FeCoPt2 in I4/mmm, (100) surface, 5.7 Å film by r²SCAN → electronic density of states near the Fermi level (within about 0.2 eV) 0.702 states/eV per atom, spin polarization near EF -59.02 %, maximum spin magnetic moment on a single atom 3.412 μB
Ru-Pt-Pd compound RuPt₄Pd₃ in #139 by r²SCAN → a-axis lattice constant 3.885 Å, unit-cell parameter c 15.77 Å, mass density 16.74 g/cm³, mean nearest-neighbor separation 2.737 Å, minimum distance between any two atoms 2.733 Å
Ti₂Nb₃N₅ (titanium niobium nitride) in #139, (110) face, 4.3 Å thin film by HSEsol → calculated Eg 0.0 eV
Ta-Ir compound TaIr₅ in #65, (100) face, 5.8 Å thin film by HSE (remark: doubtful: it includes the strain energy of another functional's geometry) → surface energy σ 3.7 J/m^2
Ta2W2Se7Te in Pm, Nb substituting for Ta (next to 5 Se and 1 Te), 1 in 4 by BEEF-vdW (remark: doubtful: it includes the strain energy of another functional's geometry) → substitution energy -0.3 eV
Pt-Ag compound Pt₂Ag₃ in #84 by EAM (force field) (remark: without LO-TO splitting) → highest optical phonon frequency at Γ 192 cm-1
Sb₂SSeTe, lead incorporated on the antimony sublattice (PbSb) (site 4 of 6) in a sheet, substitution level 1/18 by SCAN+rVV10 (remark: doubtful: it includes the strain energy of another functional's geometry) → substitution energy 0.0 eV
BiSbIn₆S₁₂ in #6 by r²SCAN (remark: doubtful) → hole conductivity effective mass (directional harmonic mean) 1.472 m₀
Ca-Ni-In compound CaNiIn₂ in #63, (001) face, 3.8 Å thin film by HSE → electronic density of states near the Fermi level (within about 0.2 eV) 0.790 states/eV per atom
RbZnInAs₂ (rubidium zinc indium arsenide) in #12 by SG4 → hole conductivity effective mass (directional harmonic mean) 0.579 m₀
Ta₄GeS₇ in #8, near configuration by r2SCAN+rVV10 → shortest Ge–Ge distance 2.405 Å
Hf5NbRu6 in Immm, (001) surface, 20.3 Å film by LDA (remark: doubtful: it includes the strain energy of another functional's geometry) → surface energy σ 2.6 J/m^2
Ba₂SeH₂ (101̄1) in #164, 13.9 Å thin film by r²SCAN → E_vac − E_CBM 0.5 eV
honeycomb layered Na₃SbCo₂O₆ by GGA-PBEsol (remark: without LO-TO splitting) → highest optical phonon frequency at Γ 580 cm-1
ZrSn₂S₆ (zirconium tin sulfide) in #162, free-standing 2D crystal, 3-layer stack by rVV10 → hole conductivity effective mass (directional harmonic mean) 1.854 m₀
Pt₄S₃Se₅ in #8, free-standing 2D crystal, 2-layer stack by HISS → calculated Eg 1.5 eV